Simulation summary

tetragonal intermetallic Ti5WZn2 [I4/mmm, No. 139]; PET-MAD-S 1.6 (machine-learned potential); Voigt–Reuss–Hill shear modulus: 37.55 GPa; E_VRH: 102.2 GPa; elastic stiffness c11: 198.2 GPa; elastic stiffness c12: 71.71 GPa; elastic stiffness c13: 103.4 GPa; elastic stiffness c33: 146.5 GPa
orthorhombic MgZn3Si2O8 [Imm2, No. 44], neutral point defect V(Zn) (4-fold site), 28-atom supercell; DFT (r2SCAN); average nearest-neighbor outward relaxation at the defect site: 0.069 Å; largest displacement of a host atom: 0.077 Å
Cu4Si2Te3Se3 [P1]; DFT (r2SCAN); volume: 23.3 Å³ per atom
triclinic cadmium vanadium oxide CdVO3 [P-1, No. 2]; r2SCAN+D3(BJ) (remark: doubtful); bulk modulus B: 55 GPa
Ta3AlB8 [P6/mmm], neutral O interstitial, 48-atom cell, from the pure elements; DFT (r2SCAN) (remark: doubtful); E_form: -0.54 eV
tetragonal chromium titanium zirconium nitride CrTiZrN3 (110) [I4mm, No. 107], t_film = 6.5 Å; DFT (r2SCAN); average distance from each atom to its closest neighbor: 2.058 Å; film thickness (nucleus to nucleus): 4.582 Å; separation of the closest pair of atoms: 1.926 Å
Y6C3Se2 [C2/m], neutral C vacancy (site 2 of 2), 33-atom cell, from the pure elements; DFT-PBEsol; E_form: 1.27 eV
tetragonal intermetallic CaTiNbIr2 [I-4m2, No. 119], neutral point defect V(Ca), 25-atom cell, chemical potentials of the pure elements; DFT-PBEsol; E_form: 3.75 eV
Hf2SSe3, neutral point defect V(Hf) (site 3 of 3) in a sheet, 36-atom supercell; DFT (r2SCAN); distance between the outermost atomic planes: 3.192 Å; average nearest-neighbor outward relaxation at the defect site: -0.077 Å; largest displacement of a host atom: 0.208 Å
trigonal zirconium titanium platinum silicide ZrTi2Pt3Si3 (11-20) [P3m1, No. 156], t_film = 4.2 Å; DFT (r2SCAN); work function: 3.85 eV
FeSi-type RuSi, vanadium substituting for Ru, 1-in-16 replacement; DFT (r2SCAN); substitution energy: 0.35 eV
hexagonal intermetallic CaCuSn (10-10) [P-62m, No. 189], t_film = 19.1 Å; DFT-PBEsol; DOS within ~0.2 eV of E_F: 0.504 states/eV per atom
tetragonal intermetallic Nb3W2Mo (110) [P4mm, No. 99], t_film = 6.8 Å; HSE12+SOC; calculated E_gap: 0.00 eV
cubic intermetallic SrYPb6 [Fm-3m, No. 225], neutral point defect Sr(Y), 32-atom supercell; DFT-PBEsol; DOS within ~0.4 eV of E_F: 0.428 states/eV per atom
tetragonal SrHN (110) [I4mm, No. 107], t_film = 7.9 Å; r2SCAN+SOC (remark: doubtful: this method may have relaxed the cell to another structure than the given one); EA: 1.09 eV
monoclinic manganese rhodium chloride MnRhCl6 [C2, No. 5]; r2SCAN+rVV10; a-axis lattice constant: 6.058 Å; unit cell dimension b: 10.23 Å; c lattice constant: 6.090 Å; crystal density: 3.469 g/cm³; average distance from each atom to its closest neighbor: 2.323 Å; lattice parameter β (conventional cell): 110.0 °
tetragonal intermetallic Ba3Mg4La (110) [P4/mmm, No. 123], t_film = 11.7 Å; r2SCAN+D3(BJ)-ATM; DOS within ~0.2 eV of E_F: 1.100 states/eV per atom
Ag6GaSn [P4/mmm]; HSEsol (remark: doubtful); DOS within ~0.4 eV of E_F: 0.239 states/eV per atom
monoclinic intermetallic TiNiAl6 (010) [C2/m, No. 12], t_film = 3.9 Å; DFT (r2SCAN) (remark: doubtful); work function: 4.36 eV
monoclinic gallium selenide Ga2Se3 [C2/m, No. 12], two-dimensional crystal, 1 ML; TASK; E_vac − E_VBM: 5.48 eV
LiZn2GaSe4 [I-42m], neutral Ga-on-Zn antisite, 40-atom cell, from the pure elements; hybrid DFT (HSE06) (remark: doubtful: it includes the strain energy of another functional's geometry); E_form: 1.84 eV
Mg2Ge2PAs3 [C2]; mTASK; direction-averaged hole mass m_h (harmonic mean): 0.297 mₑ
tetragonal hafnium tin oxide HfSnO4 [I-4m2, No. 119], neutral point defect V(Hf), 30-atom cell, chemical potentials of the pure elements; hybrid DFT (HSE06) (remark: doubtful: it includes the strain energy of another functional's geometry); E_form: 19.80 eV
monoclinic yttrium nickel fluoride Y2NiF8 (110) [C2/m, No. 12], t_film = 11.0 Å; SOGGA (remark: doubtful: it includes the strain energy of another functional's geometry); surface energy per unit area: 1.02 J/m²
CaBe2Ge2-type ThCo2P2 (100), t_film = 8.0 Å; DFT (LDA); DOS within ~0.2 eV of E_F: 0.751 states/eV per atom; maximum spin magnetic moment on a single atom: 0.000 μ_B
orthorhombic intermetallic Ca2Pd2Ag (100) [Immm, No. 71], t_film = 4.5 Å; r2SCAN+SOC (remark: doubtful: it includes the strain energy of another functional's geometry); surface energy per unit area: 1.00 J/m²
orthorhombic magnesium cadmium sulfide MgCdS2 [Pna2_1, No. 33]; hybrid DFT (HSE06); calculated E_g^dir: 3.335 eV
cubic intermetallic Ag9In4 [P-43m, No. 215], neutral point defect Ag(In) (9-fold site), supercell of 52 atoms, under silver-rich conditions; DFT-PBEsol (remark: doubtful); E_form: -0.21 eV
ZnGeO3 ilmenite, point defect Mn(Zn), 1-in-8 replacement; r2SCAN+rVV10; substitution energy: -0.62 eV
ZrNbTiGe2 [Cmmm]; SevenNet-0 (machine-learned potential); volume: 17.9 Å³ per atom
In6Al3GaP4As6 [Pm]; hybrid DFT (HSE06); volume: 25.0 Å³ per atom
hexagonal NbMoS2Se2 [P-6m2, No. 187]; DFT (r2SCAN); DOS within ~0.4 eV of E_F: 0.475 states/eV per atom